Computed values

formula & case & method & remark & E$_B$(Si 2p3/2) (adsorbate-free surface E$_{vac}$ = 0, calibrated to one experimental line) [eV] & Si 2p3/2 BE shift from the substrate signal [eV] \\
\hline
amorphous SiO$_2$ bearing 4.1 silicon-bound CH$_3$ groups per square nanometer & surface Si atom (bonded to 3 O, and to O of the adsorbate; 1.9 Å below the adsorbate-free surface's top heavy atom) beside reacted H2O2 (split into OH (on Si) and CH4O (with CH3 from the slab, with no bond to the surface)), at a coverage of 0.69/nm² & PBEsol ΔSCF on r2SCAN+rVV10 geometries & its lab check passed, but had no case like this; one small patch, and a learned potential made the glass; other products may be lower & 107.50 & -0.33 \\